compound, symmetry, functional, result
Sr2TaSnO6, P4/mmm, SevenNet-0 (machine-learned potential), polycrystalline shear modulus in the Voigt-Reuss-Hill approximation 70.55 GPa; E_Hill 179.7 GPa; c11 284.3 GPa; c12 58.70 GPa; c13 61.82 GPa; c33 256.8 GPa
orthorhombic CoVSi₂, "Pmmm, #47", r2SCAN meta-GGA, D(E) averaged from about 0.2 eV below to about 0.2 eV above E_F 0.742 states/eV per atom; mean Fermi speed 2.411 10⁵ m/s; polycrystalline shear modulus in the Voigt-Reuss-Hill approximation 38.18 GPa; E_Hill 108.0 GPa